r²SCAN gives Zr3S (Cmcm) a mass density of 6.49 g/cc, an energy relative to competing phases of 28 meV atom⁻¹, an E_coh of 5.92 eV atom⁻¹ and a N(EF) of 0.50 per eV per atom.
r²SCAN gives Y12Al3O5 (Ia-3d) a mass density of 4.49 g/cc, an energy relative to competing phases of 115 meV atom⁻¹, an E_coh of 5.37 eV atom⁻¹ and a N(EF) of 0.42 per eV per atom.
r²SCAN predicts that Li2HgGeSe4 (I-42m) has a mass density of 5.08 g/cc, an energy relative to competing phases of -2 meV atom⁻¹ and an E_coh of 2.96 eV atom⁻¹. In experiments on Li2HgGeSe4 (orthorhombic, Pmn21), the density is 5.119 g/cm³ (calculated from X-ray cell).
r²SCAN predicts that hexagonal Mn5Si3 has a mass density of 5.90 g/cc, an energy relative to competing phases of -61 meV atom⁻¹, an E_coh of 4.14 eV atom⁻¹ and a N(EF) of 0.35 per eV per atom. Experimentally, Mn5Si3 (P63/mcm) has a density of 6.01 g/cm³ (hexagonal).